compound & space group & observed & theory & bulk modulus [GPa] \\
\hline
HfZrSiP & R3m, #160 & - & GGA-PBEsol & 132 \\
Mg2B & P-3m1 & - & r²SCAN & 68 \\
ZrCu$_{6}$Al & P4/mmm, #123 & - & MACE-MPA-0 (machine-learned potential) & 130 \\
ordered Cd$_{0.6}$Hg$_{0.4}$Se$_{0.8}$Te$_{0.2}$ & Cm, #8 & - & Stillinger-Weber (force field) & 50 \\
Ba$_{2}$CdBiAs & Cmc2$_{1}$, #36 & - & GGA-PBEsol & 35 \\
Sc$_{4}$LaBi$_{3}$O$_{12}$ & P1, #1 & - & r²SCAN & 110 \\
CsRb$_{3}$TlBr$_{5}$ & P1, #1 & - & HSE & 12 \\
AgAs$_2$CuSr$_2$ & #187 & - & SevenNet-0 (machine-learned potential) & 52 \\
Cu$_{2}$HgGeS$_{2}$Te$_{2}$ & C2, #5 & - & GGA-PBEsol & 64 \\
ordered Cs$_{0.5}$Rb$_{0.5}$InO$_{2}$ & I-4, #82 & - & GGA-PBEsol & 47 \\
AgBO$_{2}$ & I-42d, #122 & - & MACE-MPA-0 (machine-learned potential) & 178 \\
Ti6Zn4AlCd & C2/m & - & GGA-PBEsol & 118 \\
LiSi$_{2}$P$_{3}$ & Imm2, #44 & - & PBEsol+D3(BJ) & 72 \\
ordered Sc$_{2}$Hf$_{0.5}$Zr$_{0.5}$In & I4/mmm, #139 & - & MACE-MPA-0 (machine-learned potential) & 75 \\
MgTlAsCl6 & P312 & - & PET-OMat-S (machine-learned potential) & 18 \\
VFe$_{3}$ & Pm-3m, #221 & - & SevenNet-0 (machine-learned potential) & 163 \\
CaTiPt2Ga & I-4m2 & - & HISS & 120 \\
K$_{2}$SnNbO$_{6}$ & Fm-3m, #225 & - & r²SCAN & 165 \\
antifluorite Li$_{2}$S & Fm-3m, #225 & bulk modulus 52 GPa & PET-OMAD-S (machine-learned potential) & 38 \\
Zr$_{3}$Mn$_{2}$Pd & P4/mmm, #123 & - & SevenNet-0 (machine-learned potential) & 176 \\
Ti4Cr & I4/m & - & GGA-PBEsol & 126 \\
MgLu$_{2}$SiO$_{6}$ & R-3, #148 & - & MACE-MPA-0 (machine-learned potential) & 111 \\
Sr$_{2}$V$_{2}$O$_{7}$ & C2/m, #12 & - & GGA-PBEsol & 64 \\
TiPt$_{2}$Cu & I4/mmm, #139 & - & EAM (force field) & 207 \\